{"compound": "monoclinic cerium tungsten oxide Ce₂W₉O₂₇", "space_group": "P2/m, monoclinic", "method": "r²SCAN", "formation energy from the elements [eV/atom]": -2.50}
{"compound": "cubic rubidium cerium bromide Rb₂CeBr₆", "space_group": "Fm3̄m, cubic", "method": "r2SCAN+rVV10", "formation energy from the elements [eV/atom]": -1.92}
{"compound": "rhombohedral cerium aluminum fluoride CeAlF₆", "space_group": "R3̄, rhombohedral", "method": "r2SCAN+U", "formation energy from the elements [eV/atom]": -4.12}
{"compound": "tetragonal neodymium iridium phosphide NdIrP", "space_group": "I4₁md, tetragonal", "method": "r²SCAN", "formation energy from the elements [eV/atom]": -1.30}